DFT results

We ran GGA-PBEsol on RbScO2 [I-42d] (at 3 GPa) and found that its enthalpy relative to the P63/mmc structure is 99.64 meV/atom.